First-principles data

We ran r²SCAN+rVV10 on a H monomer on Cu(111) and found that its shortest distance to an Cu atom at the most stable adsorption site is 1.73 angstrom, its height h at the preferred adsorption site, above the top atom of the clean surface is 0.99 angstrom, its net Bader charge at the lowest-energy adsorption site is -0.30 e, its magnitude of the adatom's Hirshfeld magnetic moment (spin only) at the lowest-energy site is 0.00 μ_B and its energy cost of moving from the fcc to the hcp hollow is 0.001 eV.